First-principles data

Calculations on WMoS$_2$Se$_2$ [Pm] with GFN1-xTB (tight binding) (remark: doubtful: it relaxed to a cell whose proportions differ from the given one's by over 8%) yield an average volume per atom of 18.0 Å3/atom.
Calculations on ZnHgSTe [P3m1] with Stillinger-Weber (force field) yield an average volume per atom of 26.6 Å3/atom.
Calculations on Ga2CS [R3m] with PET-MAD-S 1.6 (machine-learned potential) yield an average volume per atom of 16.0 Å3/atom.
With SevenNet-0+D3(BJ) (machine-learned potential), we obtain for SnGeSi$_2$O$_8$ [P1] an average volume per atom of 14.7 Å3/atom.
Calculations on Na$_2$BaMgN$_2$O$_8$ [P-3] with MACE-MPA-0+D3(BJ) (machine-learned potential) yield an average volume per atom of 11.8 Å3/atom.
With PET-MAD-S 1.6 (machine-learned potential), we obtain for MgCdZn$_2$Se$_4$ [P3m1] an average volume per atom of 25.1 Å3/atom.
Calculations on D019 Mg$_3$Sn with r2SCAN yield an average volume per atom of 22.2 Å3/atom.
With PET-OMat-S (machine-learned potential), we obtain for Ti$_2$TaNi$_3$Ge$_3$ [Amm2] an average volume per atom of 14.1 Å3/atom.
With PBEsol, we obtain for Fe2CoAu [Pmmm] an average volume per atom of 12.6 Å3/atom.
With r2SCAN, we obtain for ordered In$_{0.5}$Ga$_{0.5}$Sb [Cm] an average volume per atom of 32.0 Å3/atom.
Calculations on La$_3$Pd$_2$ [R-3] with PBEsol yield an average volume per atom of 26.7 Å3/atom.
With MACE-MPA-0 (machine-learned potential), we obtain for Ge7C [P-43m] an average volume per atom of 19.9 Å3/atom.
With PBE, we obtain for IrPd [R-3m] an average volume per atom of 14.8 Å3/atom.
Calculations on Y$_6$Sc$_4$InGaN$_{12}$ [C2/m] with PBEsol yield an average volume per atom of 12.9 Å3/atom.
With PBE, we obtain for Al2BN3 [Cmc21] an average volume per atom of 8.9 Å3/atom.
Calculations on La$_2$ScAlO$_6$ [R-3] with MACE-MPA-0 (machine-learned potential) yield an average volume per atom of 12.2 Å3/atom.